Simulation summary

| Formula | Symmetry | System | Theory | Electron affinity [eV] |
|---|---|---|---|---|
| Sb2S3 | Pnma | sheet, 2 layers | PBE0@PBE | 3.63 |